First-principles data

Task: estimate the r2SCAN+rVV10 result for a Hf3Ti3Os8Sn2(110) slab (Pm-3m).
Answer: surface energy 2.85 J/m^2

Task: estimate the r2SCAN result for RhPdBi6 (Pmmn).
Answer: V/N 29.4 Å3/atom

Task: estimate the r2SCAN result for GeSi7C8 (P3m1).
Answer: formation energy from the elements -0.20 eV/atom

Task: estimate the r2SCAN result for Y2Os3Si5 (P4/mnc).
Answer: magnetic moment 0.00 μB per atom

Task: estimate the r2SCAN result for CaPd2Sn (P63/mmc).
Answer: lowest formation energy of an A_B + B_A antisite defect pair 1.33 eV

Q: What does r2SCAN give for MoRe3C2 (P-6m2)?
A: The V/N is 11.7 Å3/atom.

Task: estimate the r2SCAN result for La2AlO4 (I4/mmm).
Answer: magnetic moment 0.00 μB per atom

Task: estimate the r2SCAN+rVV10 result for CsTh2As3 (P-3m1).
Answer: formation energy from the elements -1.32 eV/atom

Task: estimate the r2SCAN+rVV10 result for a Sc6Sb2N5(0001) slab (P6_3/mmc).
Answer: work function 4.96 eV

Q: What does a search for surface states (r2SCAN) give for wurtzite AlAs (P63mc) (remark: may differ on a face or cut of like energy)?
A: The theoretical energy range of the band gap covered by surface states is 0.30 eV, the theoretical intrusion of filled surface bands into the bulk gap is 0.00 eV and the theoretical in-gap extent of unoccupied surface states below the bulk CBM is 0.30 eV.

Task: estimate the HSE06+D3 result for Y2Se3 (Fddd).
Answer: theoretical band gap E_g 1.90 eV

Task: estimate the r2SCAN+rVV10 result for SrCuSbS3 (Pmn2_1).
Answer: elastic shear modulus 19 GPa and elastic modulus 49 GPa

Q: What does r2SCAN give for Er6Mg23 (Fm-3m)?
A: The V/N is 24.3 Å3/atom.

Q: What does HSEsol give for Li4Sr2LuAlSiN6 (Cm)?
A: The theoretical smallest direct gap is 3.82 eV, the theoretical band gap with SOC is 3.50 eV, the crystallographic density D_x is 4.68 g/cc and the signed distance to the hull of all other phases (positive above) is 71 meV per atom.

Q: What does the study of a defect in DD-RSH-CAM (with r2SCAN's lattice and size correction) give for N vacancy in LiMgBN2 (I-4m2)?
A: The anion-vacancy donor transition level below E_C calculated with DD-RSH-CAM is 0.97 eV and the depth of the deepest CTL from the closest band edge (DD-RSH-CAM functional) is 0.97 eV.

Q: What does RPBE give for an Ag2TaNiSe4(100) slab (P-42m) (slab: large) (remark: relaxed again to a volume 9% larger than its try's)?
A: The DFT-RPBE CO adsorption energy is -0.75 eV.

Task: estimate the r2SCAN+U result for Cr8PaTiSn7As7O48 (P1).
Answer: formation energy from the elements -2.01 eV/atom

Q: What does r2SCAN give for BaCaMgMoO6 (R3)?
A: The formation energy from the elements is -2.84 eV/atom.

Q: What does r2SCAN give for Ni6O5 (P4/mmm)?
A: The magnetic moment is 0.00 μB per atom.

Q: What does r2SCAN+rVV10 give for LiDyO2 (R-3m) (remark: 4f levels left out)?
A: The theoretical band gap E_g is 4.92 eV.

Task: estimate the HSE06 result for CaCd2ZnS4 (Pc).
Answer: theoretical smallest direct gap 2.98 eV and theoretical band gap with SOC 2.96 eV

Task: estimate the r2SCAN result for NiRu3Pt3 (Pnma).
Answer: largest site-resolved magnetic moment 0.96 μ_B, volume magnetization μ_0M 0.00 T, magnitude of the spin polarization at the Fermi level 0.00 % and energy by which FM order is favored over the best competing order -7 meV per magnetic atom

Q: What does HSE06 give for CdIn2Se4 (P4_122)?
A: The theoretical smallest direct gap is 0.45 eV and the theoretical band gap with SOC is 0.37 eV.
Experimentally, CdIn2Se4 (α) has a band gap of 1.61 eV (83 K, indirect, unpolarized, photoconductivity). Experimentally, CdIn2Se4 (α, P-42m) has a smallest direct gap of 1.64 eV (optical absorption).

Q: What does r2SCAN give for a dilute Cu impurity in Hf3NbC3N (Pm-3m)?
A: The dissolution energy of copper is 2.98 eV, the solution energy of Cu referenced to its chemical potential at saturation is 2.98 eV, the ΔV per Cu atom is -1.3 Å3 and the heat of solution at saturation minus that from the element is 0.00 eV.

Task: estimate the the study of doping limits (r2SCAN, against HSE06's band edges) result for Be4GeS6 (I-42d).
Answer: p-type dopability limit above the valence band edge 0.78 eV and n-type Fermi-level pinning position below the conduction band edge 0.63 eV

Task: estimate the r2SCAN result for TlCa2Mo2ReO12 (C2/c).
Answer: bulk modulus 51 GPa

Q: What does r2SCAN give for CoAl3O6 (R3) (no spin)?
A: The V/N is 8.5 Å3/atom.

Q: What does r2SCAN give for LiWAsO6 (P4_2nm)?
A: The elastic shear modulus is 90 GPa and the elastic modulus is 229 GPa.

Task: estimate the r2SCAN+U result for zeta-V2O5 (C2/m).
Answer: magnetic moment 0.00 μB per atom

Task: estimate the r2SCAN result for LiGaZrSn2Ta2O13 (P21).
Answer: self-trapping energy E_ST of a hole 0.53 eV and self-trapped hole (STH) level above E_v 1.69 eV

Task: estimate the r2SCAN result for NaAg16Hg6RuSi8O32 (C2) (remark: the magnetic order is undecided).
Answer: magnetic moment 0.05 μB per atom

Q: What does r2SCAN+U give for Fe2CrO4 (P4_122)?
A: The OER overpotential is 1.00 V, the ΔG(OH* → O*) is 1.98 eV and the OH adsorption free energy is -0.32 eV.